With RPBE//r2SCAN+rVV10, we obtain for the ligand transfer F* + SiI4 → I* + SiFI3, which hands I to a top Zn atom (originally bonded to 4 F and 1 O) on fluorinated wurtzite ZnO(10-10), with 11.9 F per nm² (1.34 nm² cell) (remark: r2SCAN+rVV10 missed its lab check on barriers; the surface is metastable, as it has a lower form) an activation energy from the adsorbed state of 0.63 eV, a transition state energy with respect to the separated reactants of 1.21 eV, a reverse activation barrier relative to the adsorbed products of 1.75 eV and a max_(i<j) (Ej − Ei) along the reaction path, including desorption of 1.21 eV. With RPBE//r2SCAN+rVV10, we obtain for the etch step (*Si)2(*SiI)SiI + MeOH(g) → (*Si)2(*SiI)Si(OCH3) + HI(g) (MeOH replacing I) on I-terminated Si(100)-(2×1) (one I per dimer atom) (cell area 1.18 nm²) (remark: r2SCAN+rVV10 missed its lab check on barriers; includes the strain of a crowded layer) an activation energy from the adsorbed state of 2.51 eV, a TS energy relative to isolated reactants of 2.55 eV and a ΔE_overall (maximum of later-state minus earlier-state energy, incl. desorption) of 2.55 eV. With ωB97M-V//r2SCAN+rVV10 with a CCSD(T) cluster correction, we obtain for the etch step (*O)3Si(OH) + HF(g) + H2O(g) → (*O)3SiF + H2O(g) + H2O(g) (HF replacing OH, with H2O as the proton's relay) on α-cristobalite SiO2(101) with 4.9 single silanols per nm² (1.63 nm² cell) (remark: r2SCAN+rVV10 missed its lab check on barriers; a lower path may exist) an activation energy from the adsorbed state of 1.08 eV, a transition state energy with respect to the separated reactants of -0.12 eV, a reverse activation barrier relative to the adsorbed products of 1.26 eV and a max_(i<j) (Ej − Ei) along the reaction path, including desorption of 1.15 eV. With rev-vdW-DF2//r2SCAN+rVV10, we obtain for the etch step (*As)2(*AsF)GaF → the surface without it + GaF(g) (GaF leaving; once the site has reacted with 1 F2) on clean GaAs(110) surface (cell area 1.35 nm²) (remark: not checked against measurements; a spin crossing wasn't calculated; a structure isn't fully relaxed; it's only for a move to another site; the saddle may be that of another motion) an E_act of 2.12 eV and an Ea,rev (from adsorbed products) of 1.03 eV. With HSE06-D3(BJ)//r2SCAN+rVV10, we obtain for the ligand transfer F* + Al(CH3)3 → CH3* + AlF(CH3)2, which hands CH3 to a top La atom (originally bonded to 9 F; already with 2 CH3 in place of as many F) on (0001) facet of LaF3 (1.33 nm² supercell) (remark: r2SCAN+rVV10 missed its lab check on barriers; a higher saddle may lie on the way; the barrier may be largely the molecule's release from another site) an activation energy from the adsorbed state of 1.78 eV, a transition state energy with respect to the separated reactants of 0.14 eV and a reverse activation barrier relative to the adsorbed products of 0.52 eV. With HSE06-D3(BJ)//r2SCAN+rVV10, we obtain for the reaction PCl3(g) → PCl2* + Cl* (dissociative adsorption) at two bonded surface atoms (bare Ge and bare Ge) on Ge(110) surface with all other surface sites capped by H (1.36 nm² supercell) (remark: r2SCAN+rVV10 missed its lab check on barriers; a lower path may exist) an activation energy from the adsorbed state of 0.57 eV, an ETS relative to separated reactants of -0.18 eV, a reverse reaction barrier of 2.31 eV and an overall activation energy, largest rise from any state to a later one of 0.57 eV. Calculations on the ligand transfer F* + SiCl3(CH3) → Cl* + SiFCl2(CH3), which hands Cl to a top In atom (originally bonded to 3 O and 3 F) on fluorinated bixbyite In2O3(111), F areal density 3.4 × 10¹⁴ cm⁻² (1.78 nm² supercell) with r2SCAN+rVV10 (remark: this method missed its lab check on barriers; the reagent may bind far more strongly at the surface's O) yield an activation energy from the adsorbed state of 0.78 eV and a max_(i<j) (Ej − Ei) along the reaction path, including desorption of 0.78 eV. With HSE06-D3(BJ)//r2SCAN+rVV10, we obtain for the etch step *GaF + HF(g) → *GaF-F + H (on 1 N) (HF splitting its H-F bond) on GaN(10-10) surface with one terminal Ga-F bond per top-layer Ga and one terminal N-H bond per top-layer N (cell area 0.99 nm²) (remark: not checked against measurements; a higher saddle may lie on the way; the saddle covers only a later part of the step) an activation energy from the adsorbed state of 1.95 eV and a TS energy relative to isolated reactants of 1.41 eV. With r2SCAN+rVV10, we obtain for the reaction Zr-O + NH3 → Zr-NH2 + H-O of one molecule with one Zr-O bond in amorphous ZrSiO4 network (one typical reaction site, bond length 2.19 Å, first shell of the attacked Zr: 7 O, of the leaving O: 1 Si and 2 Zr at 102° and 105° to the bond) (remark: barely checked against measurements; a learned potential made the glass; other bonds change too; probably about 0.2 eV too low, to judge by coupled cluster on molecules; the search is unsure in glasses with a metal; includes the molecule's move from another atom, where it may react more easily; leaves out any barrier to the bond's final parting) a reaction barrier measured from the molecule's most stable state beside the bond of 1.59 eV. With PBE0-D3(BJ) on r2SCAN+rVV10 geometries, we obtain for the reaction Zn-O + H2S → Zn-SH + H-O of one molecule with one Zn-O bond in amorphous InGaZnO4 (at the bond with the lowest transition state found) (remark: barely checked against measurements; a learned potential made the glass; probably about 0.2 eV too low, to judge by coupled cluster on molecules; the search is unsure in glasses with a metal; the molecule may have easier ways to react; the attacked bond doesn't fully break; includes the molecule's move from another atom, where it may react more easily) a reaction barrier measured from the molecule's most stable state beside the bond of 0.19 eV. Calculations on the ligand transfer O* + CH3COCl → O-CO(CH3)* + Cl*, which hands Cl to a top Mo atom (originally bonded to 6 O) on clean α-MoO3(010) (1.29 nm² supercell) with HSE06-D3(BJ)//r2SCAN+rVV10 (remark: not checked against measurements; the slab may be too thin) yield an activation energy from the adsorbed state of 1.49 eV, a transition state energy with respect to the separated reactants of 1.14 eV, an Ea,rev of 0.65 eV and an overall energy barrier (largest energy rise from any state to any later state) of 1.49 eV. With rev-vdW-DF2//r2SCAN+rVV10, we obtain for the reaction O-H* + O-La(OH)2* → (O)2La(OH)* + H2O (condensation; following O-H* + LaCp3 → O-La(C5H5)2* + CpH and then O-La(C5H5)2* + H2O → O-La(C5H5)(OH)* + CpH and then O-La(C5H5)(OH)* + H2O → O-La(OH)2* + CpH; the grafted La is bonded to one O and two OH of the surface) on La2O3 (0001) (hexagonal, hydroxylated, 10.0 OH/nm²) (1.20 nm² supercell) (remark: not checked against measurements) a ΔE‡ of 0.52 eV, an Ea,rev (from adsorbed products) of 0.00 eV and a ΔE‡_overall, largest rise from any state to a subsequent one, desorption step included of 1.40 eV. Calculations on the ligand transfer F* + Zn(C2H5)2 → C2H5* + ZnF(C2H5), which hands C2H5 to a top Zr atom (originally bonded to 6 F) on (-111) face of β-ZrF4 (1.80 nm² supercell) with RPBE//r2SCAN+rVV10 (remark: r2SCAN+rVV10 missed its lab check on barriers; a lower path may exist) yield an activation energy from the adsorbed state of 0.83 eV, a transition state energy with respect to the separated reactants of 1.25 eV and a reverse activation barrier relative to the adsorbed products of 0.10 eV. With r2SCAN+rVV10, we obtain for the etch step (*Ge)SiCl3 + Cl(g) → *Ge• + SiCl4(g) (Cl• breaking the last Si-Ge back bond, from the Si side; once the site has reacted with 2 Cl2) on 2×1-reconstructed Si0.5Ge0.5(100) surface, one Cl per dimer atom (at a site where one Si atom starts bonded to Cl at 2.07, Cl at 2.07, Cl at 2.09, Cl at 2.68, Ge at 2.55 Å, 1.22 nm² cell) (remark: this method missed its lab check on barriers; includes the strain of a crowded layer; one random arrangement of the alloy; semilocal DFT tends to lower or remove radicals' barriers) an activation energy from the adsorbed state of 0.39 eV. Calculations on the reaction Sb(CH3)3(g) → Sb(CH3)2* + CH3* (dissociative adsorption; Sb(CH3)2 goes to the Sb atom and CH3 to the Al atom) at two bonded surface atoms (bare Al and bare Sb) on clean AlSb(110) (1.61 nm² cell) with r2SCAN+rVV10 (remark: this method missed its lab check on barriers; a higher saddle may lie on the way) yield an activation energy from the adsorbed state of 1.72 eV, an ETS relative to separated reactants of 0.51 eV and a reverse reaction barrier of 2.18 eV. With HSE06-D3(BJ)//r2SCAN+rVV10, we obtain for the reaction GaCl(g) + H* → GaHCl* (insertion in a surface bond) at a surface Al atom on H-covered AlN(0001) (H on three top atoms in four, 1.00 nm² cell) (remark: not checked against measurements; a lower path may exist; other bonds change too) an activation barrier from the start of the path of 2.63 eV, an ETS relative to separated reactants of -0.17 eV and a reverse reaction barrier of 2.40 eV. Calculations on the etch step CH2F2(g) → CH2F (on 1 O and 1 Sr) + F (on 2 Sr), with the surface's Ti-O and Sr-O parted (CH2F2 breaking its C-F bond) on bare SrO-terminated tetragonal SrTiO3(001) (1.21 nm² supercell) with r2SCAN+rVV10 (remark: not checked against measurements) yield an activation energy from the adsorbed state of 1.87 eV, a transition state energy with respect to the separated reactants of 1.32 eV and an Ea,rev of 3.69 eV. With r2SCAN+rVV10, we obtain for the reaction Si-Si + H2S → Si-SH + H-Si of one molecule with one Si-Si bond in H12Si108 model of a-Si:H with 10% H (at one 2.45 Å bond picked for a low product, with the attacked Si bonded to 1 H and 3 Si, and the leaving Si to 4 Si at angles of 109°, 119° and 122° to the bond) (remark: barely checked against measurements; a learned potential made the glass; other bonds change too; probably about 0.2 eV too low, to judge by coupled cluster on molecules) a reaction barrier measured from the molecule's most stable state beside the bond of 1.66 eV. With rev-vdW-DF2//r2SCAN+rVV10, we obtain for the reaction Ga(C2H5)2* → GaC2H5* + H* + C2H4(g) (β-hydride elimination; the group's β H atom goes to a surface In atom that is bonded to its site) at two bonded surface atoms (In-H and P-Ga(C2H5)2) on otherwise unpassivated InP(110) surface (1.47 nm² supercell) (remark: not checked against measurements) an activation barrier from the start of the path of 1.66 eV, an Ea,rev (from adsorbed products) of 0.11 eV and a ΔE‡_overall, largest rise from any state to a subsequent one, desorption step included of 1.79 eV. Calculations on the reaction O-H* + SnEt4 → O-SnEt3* + C2H6 (first ligand exchange) on hydroxylated rutile SnO2(110), with 4.7 terminal OH and 4.7 bridging OH per nm² (1.29 nm² cell) with RPBE//r2SCAN+rVV10 (remark: r2SCAN+rVV10 missed its lab check on barriers; other bonds change too; sensitive to the slab's thickness) yield an activation energy from the adsorbed state of 1.17 eV, an ETS relative to separated reactants of 1.70 eV, an Ea,rev (from adsorbed products) of 1.85 eV and a ΔE‡_overall, largest rise from any state to a subsequent one, desorption step included of 1.70 eV. Calculations on the reaction H(g) + F* → HF(g) (abstraction by a radical) at a surface C atom on otherwise H-passivated C(111) diamond surface (H on an adjacent C, 0.88 nm² surface cell) with rev-vdW-DF2//r2SCAN+rVV10 (remark: r2SCAN+rVV10 missed its lab check on barriers) yield an activation energy from the adsorbed state of 0.52 eV, an ETS relative to separated reactants of 0.48 eV, an Ea,rev (from adsorbed products) of 1.44 eV and a ΔE‡_overall, largest rise from any state to a subsequent one, desorption step included of 0.52 eV. Calculations on the etch step *TiCl2 + *O + HF(g) + HF(g) → *TiCl2-F + *O-H + HF(g), where F is shared with Ti (HF splitting its H-F bond over TiCl2 and O, with a second HF as the proton's relay) on rutile TiO2(110) slab chlorinated to 2.6 terminal Cl and 2.6 bridging Cl per square nanometer (site with four Ti–O bonds (1.83, 1.84, 1.96, 2.01 Å) and two Ti–Cl bonds (2.47, 2.50 Å) on one Ti in the starting structure, 1.15 nm² per cell) with RPBE//r2SCAN+rVV10 (remark: not checked against measurements; a barrierless path may exist; a higher saddle may lie on the way; includes the strain of a crowded layer; sensitive to the slab's thickness; the barrier may be largely the molecule's release from another site; the saddle covers only a later part of the step) yield an activation energy from the adsorbed state of 1.25 eV and a transition state energy with respect to the separated reactants of 0.83 eV. Calculations on the reaction La-O + NH3 → La-NH2 + H-O of one molecule with one La-O bond in amorphous La2Hf2O7 network (one bond, 2.41 Å, low-TS and low-product site, attacked La: 6 O, leaving O: 1 Hf, 2 La, at 86° and 117° to the bond) with r2SCAN+rVV10 (remark: barely checked against measurements; a learned potential made the glass; other bonds change too; probably about 0.2 eV too low, to judge by coupled cluster on molecules; the search is unsure in glasses with a metal; next to no barrier is left with zero-point energy) yield a reaction barrier measured from the molecule's most stable state beside the bond of 0.15 eV. Calculations on the etch step CH3F(g) → CH3 (on 1 As) + F (on 1 In) (CH3F breaking its C-F bond) on clean InAs(110) surface (cell area 1.57 nm²) with RPBE//r2SCAN+rVV10 (remark: not checked against measurements) yield an activation energy from the adsorbed state of 0.87 eV, a TS energy relative to isolated reactants of 0.87 eV and an activation energy of the reverse reaction of 1.58 eV. Calculations on the reaction N-H* + SnCl4 → N-SnCl3* + HCl (first ligand exchange) on β-Si3N4(0001) terminated with 6.0 NH2 and 6.0 NH groups per nm² (cell area 1.50 nm²) with RPBE//r2SCAN+rVV10 (remark: r2SCAN+rVV10 missed its lab check on barriers) yield an activation energy from the adsorbed state of 1.21 eV, a TS energy relative to isolated reactants of 1.31 eV, an activation barrier for the reverse reaction, starting from the adsorbed products of 0.09 eV and an effective activation barrier E_eff (maximum height of any state above any preceding state, desorption included) of 1.31 eV. Calculations on the etch step *NH + HF(g) → F (on 1 Mo) + *NH-H (HF splitting its H-F bond; once the site has reacted with 1 HF) on bare β-Mo2N(001) (1.44 nm² cell) with RPBE//r2SCAN+rVV10 (remark: not checked against measurements; a higher saddle may lie on the way; its electronic state is in doubt; r2SCAN+rVV10's magnetism here may be an artefact; the saddle covers only a later part of the step; the surface is metastable, as it has a lower form) yield an activation energy from the adsorbed state of 0.65 eV and a transition state energy with respect to the separated reactants of 0.30 eV. With HSE06-D3(BJ)//r2SCAN+rVV10, we obtain for the reaction O-H* + SiH3Cl → O-SiH3* + HCl (first ligand exchange) on α-Al2O3(0001) bearing 15.3 bridging OH per nm² (hydroxylated) (cell area 1.37 nm²) (remark: r2SCAN+rVV10 missed its lab check on barriers) an activation energy from the adsorbed state of 0.66 eV, a TS energy relative to isolated reactants of 0.12 eV and an effective activation barrier E_eff (maximum height of any state above any preceding state, desorption included) of 0.73 eV. Calculations on the etch step (*C)3Si• + HCl(g) → (*C)3SiCl + H(g) (the dangling bond taking Cl from HCl) on 4H-SiC(0001), with one H on each top Si atom (0.98 nm² cell) with HSE06-D3(BJ)//r2SCAN+rVV10 with a ωB97M-V cluster correction (remark: r2SCAN+rVV10 missed its lab check on barriers; on the hexagonally stacked one of this polytype's two terraces; semilocal DFT tends to lower or remove radicals' barriers) yield an activation energy from the adsorbed state of 0.46 eV, a TS energy relative to isolated reactants of 0.34 eV, an Ea,rev (from adsorbed products) of 0.85 eV and a ΔE_overall (maximum of later-state minus earlier-state energy, incl. desorption) of 0.46 eV. Calculations on the reaction MoCl5 → MoCl4* + Cl* (dissociative adsorption) on adsorbate-free Ir(111) (1.02 nm² supercell) with rev-vdW-DF2//r2SCAN+rVV10 (remark: r2SCAN+rVV10 missed its lab check on barriers) yield an activation energy from the adsorbed state of 0.15 eV, an ETS relative to separated reactants of -3.32 eV and a reverse reaction barrier of 0.28 eV. With HSE06-D3(BJ)//r2SCAN+rVV10, we obtain for the ligand transfer F* + B(CH3)3 → CH3* + BF(CH3)2, which hands CH3 to a top Hf atom (originally bonded to 6 F) on amorphous HfF4 (1.39 nm² cell) (remark: r2SCAN+rVV10 missed its lab check on barriers; a lower path may exist; one site of one small amorphous model) an activation energy from the adsorbed state of 0.69 eV, a transition state energy with respect to the separated reactants of 0.24 eV, a reverse activation barrier relative to the adsorbed products of 0.12 eV and a max_(i<j) (Ej − Ei) along the reaction path, including desorption of 1.15 eV. Calculations on the ligand transfer F* + TiCl4 → Cl* + TiFCl3, which hands Cl to a top Sc atom (originally bonded to 6 F) on six-coordinated surface site of ScF3(100) (1.62 nm² supercell) with RPBE//r2SCAN+rVV10 (remark: r2SCAN+rVV10 missed its lab check on barriers; a higher saddle may lie on the way; a lower path may exist) yield an activation energy from the adsorbed state of 0.35 eV, a transition state energy with respect to the separated reactants of 0.40 eV and a reverse activation barrier relative to the adsorbed products of 0.10 eV. With HSE06-D3(BJ)//r2SCAN+rVV10, we obtain for the ligand transfer F* + Zn(C2H5)2 → C2H5* + ZnF(C2H5), which hands C2H5 to a top Li atom (originally bonded to 5 F) on LiF(100) (1.18 nm² cell) (remark: r2SCAN+rVV10 missed its lab check on barriers; no saddle was found) an activation energy from the adsorbed state of 3.13 eV.